Calculated properties

We ran DFT-r2SCAN on orthorhombic CaMoO<sub>3</sub> and found that its difference in %R between polarizations (λ = 633 nm) is 5 points, its average interband ε<sub>2</sub> from 800 to 2500 nm is 4.6, its average C<sub>abs</sub>/V of a small sphere in water (λ = 700–1350 nm) is 15.4 μm² per μm³ and its average C<sub>abs</sub>/V of a small sphere in water (λ = 400–700 nm) is 19.8 μm² per μm³.
We ran r²SCAN+U on Co<sub>2</sub>Ga<sub>2</sub>GeO<sub>8</sub> [C2/m] and found that its mean atomic volume is 10.2 Å^3/atom.
We ran DFT-r2SCAN on the (20-21) surface of Zr2BAs [P63/mmc] and found that its surface energy per unit area is 1.79 J/m2.
When AuCaO<sub>2</sub> [Cmce] is calculated with DFT-r2SCAN, the density ρ is 7.92 g/cm³, the E<sub>hull</sub> (compound itself excluded from the hull) is 83 meV per atom and the energy of cohesion is 4.51 eV atom⁻¹.
When CaCuLiSn<sub>2</sub>Te<sub>4</sub> [R3m] is calculated with DFT-HSE06, the ΔH<sub>f</sub> is -0.71 eV atom⁻¹.
We ran DFT-HSE06 on Al<sub>2</sub>Ba<sub>3</sub>Sb<sub>4</sub> [Pnnm] and found that its calculated smallest valence-to-conduction band separation at the same k-point is 0.72 eV, its density ρ is 4.78 g/cm³ and its E<sub>hull</sub> (compound itself excluded from the hull) is 39 meV per atom.
When PbTiO3 [R3m] is calculated with r²SCANh, the calculated E<sub>g</sub> is 3.35 eV.
When Nb<sub>2</sub>Te<sub>3</sub> [P6<sub>3</sub>/mmc] is calculated with rev-vdW-DF2, the ΔH<sub>f</sub> is -0.35 eV atom⁻¹.